Computed values

| Formula | Symmetry | Theory | Volume per atom [Å^3/atom] |
|---|---|---|---|
| PtVSbS6 | P2/c | r2SCAN+rVV10 | 20 |
| In$_{3}$Ni$_{2}$Sc$_{4}$Si | Pmma, #51 | r2SCAN | 19 |
| SnPdGe | P3m1, #156 | r2SCAN | 22 |
| Zn$_{2}$KPo$_{2}$ | I4/mmm, #139 | r2SCAN | 30 |
| Mn$_{2}$Li$_{5}$P$_{3}$O$_{6}$ | P2, #3 | HSE06 | 13 |
| CoK$_{2}$O$_{3}$ | Cmce, #64 | HSE06 | 17 |
| InAuBaO$_{4}$ | P-1, #2 | r2SCAN | 17 |
| HfVPd6 | Fm-3m | r2SCAN | 15 |